r2SCAN meta-GGA gives IrPt2PdSi4 (space group Pm) a DOS near E_F (about ±0.4 eV) of 0.217 states/eV per atom.
MS2 predicts that a neutral Mo_i center in rhombohedral MoSiC2 (space group R3m) (28-atom cell) has a DOS near E_F (about ±0.4 eV) of 0.384 states/eV per atom.
r2SCAN meta-GGA predicts that hexagonal SbTaS2Se2 (space group P-6m2) has a DOS near E_F (about ±0.4 eV) of 0.517 states/eV per atom.
DFT-LDA predicts that an In_Ge center in A15-type V3Ge (1 in 8) (remark: doubtful) has a DOS near E_F (about ±0.4 eV) of 1.169 states/eV per atom.
WC gives monoclinic ordered Hf0.2Zr0.4Ti0.4N (space group C2/m) a DOS near E_F (about ±0.4 eV) of 0.398 states/eV per atom.
DFT (PBE) predicts that a Hf_In center in rock-salt indium nitride (1 in 16) has a DOS near E_F (about ±0.4 eV) of 0.058 states/eV per atom.
r2SCAN meta-GGA gives a Hg_Ag center in orthorhombic Mg2PdAg (space group Cmmm) (under +1.2% of biaxial strain in the (110) plane, 1 in 8) a DOS near E_F (about ±0.4 eV) of 0.325 states/eV per atom.
DFT-LDA predicts that body-centered cubic lithium has a DOS near E_F (about ±0.4 eV) of 0.493 states/eV per atom.
PBE+D3(BJ) predicts that Cl substituting for Te (site 1 of 2) in Sn2SSeTe2 (space group P3m1) (1 in 8) has a DOS near E_F (about ±0.4 eV) of 0.343 states/eV per atom.
LAK predicts that hexagonal Lu3Sc5Te (space group P-62m) has a DOS near E_F (about ±0.4 eV) of 0.919 states/eV per atom.
DFT (PBE) predicts that a neutral O_i center in rhombohedral PdAu (space group R-3m) (under +1% of biaxial strain in the (0001) plane ({111} on the underlying cubic axes), 32-atom cell) has a DOS near E_F (about ±0.4 eV) of 0.595 states/eV per atom.
revTPSS gives trigonal Mn3Ti2NbP6 (space group P-31m) a DOS near E_F (about ±0.4 eV) of 0.646 states/eV per atom, a spin polarization around the Fermi energy of -20.03 % and a maximum local spin moment of 2.629 μ_B.
DFT (PBE) gives tetragonal Hf2Nb2C2PN (space group I4/mmm) a DOS near E_F (about ±0.4 eV) of 0.398 states/eV per atom.
DFT (PBEsol) predicts that orthorhombic ZnAg3 (space group Imm2) has a DOS near E_F (about ±0.4 eV) of 0.258 states/eV per atom, a Drude plasma energy ħω_p averaged over directions of 7.717 eV and a ρ_0λ averaged over transport directions of 10.34 10⁻¹⁶ Ω m².
DFT (PBEsol) gives a W_Re center (12-fold site) in orthorhombic Re3N (space group Amm2) (under +3% of biaxial strain in the (11-20) plane, 1 in 24) a DOS near E_F (about ±0.4 eV) of 0.480 states/eV per atom.
DFT (PBEsol) gives a Cr_Ti center (site 2 of 4) in monoclinic Ti6CN5 (space group P2/m) (1 in 12) a DOS near E_F (about ±0.4 eV) of 0.412 states/eV per atom, a spin polarization around the Fermi energy of 0.94 %, a total spin magnetic moment of the cell of 1.46 μ_B and a maximum local spin moment of 1.970 μ_B.